DFT results

[transition-state theory on r2SCAN+rVV10] amorphous SiO₂ film surface with an areal OH density of 4.1/nm², tetrakis(dimethylamido)hafnium adsorbed on a full inhibitor layer of (3-aminopropyl)triethoxysilane (bound by APTES + H* → SiC7H18NO2* + C2H6O; 1.4 per nm²), cell footprint 1.45 nm², gas pressure set to 10 Pa (remark: not checked against measurements; one patch of a glass that a learned potential made; the slab has a lower form; with estimated vibrations): log10 of the equilibrium fractional coverage of the molecular (non-dissociated) precursor state at 250 °C, ignoring its reactions = -8.9
[transition-state theory on r2SCAN+rVV10] bare W(110), HfCl4 adsorbed on a full inhibitor layer of 1-hexyne (bound by BuCCH → C6H9* + ½ H2; 5.4 per nm²), less one molecule per cell,, 1.48 nm² cell, gas at 10 Pa (remark: not checked against measurements; with estimated vibrations): log10 of the equilibrium fractional coverage of the molecular (non-dissociated) precursor state at 250 °C, ignoring its reactions = -9.6
[transition-state theory on optB88-vdW//r2SCAN+rVV10] a-Si₃N₄ with 4.3 NH₂/nm² and 4.3 NH/nm², bis(ethylcyclopentadienyl)ruthenium adsorbed on a full inhibitor layer of 1,2,4-triazole (bound by triazole + NH2* → C2H2N3* + NH3; 3.4 per nm²), cell footprint 1.16 nm², gas pressure set to 10 Pa (remark: not checked against measurements; one patch of a glass that a learned potential made; the slab has a lower form; with estimated vibrations): log10 of the equilibrium fractional coverage of the molecular (non-dissociated) precursor state at 250 °C, ignoring its reactions = -4.7